Q: What does r2SCAN meta-GGA give for InNp2F8 [C2/m, #12]?
A: The net magnetic moment is 0.64 μB per atom.

Q: What does r2SCAN meta-GGA give for V6PdAs [Pm-3, #200]?
A: The net magnetic moment is 0.36 μB per atom.

Task: estimate the r2SCAN meta-GGA result for MnCu5Ge2 [P4/mmm, #123].
Answer: net magnetic moment 0.00 μB per atom

Task: estimate the r2SCAN+U result for ZnV2O4 [P1, #1].
Answer: net magnetic moment 0.19 μB per atom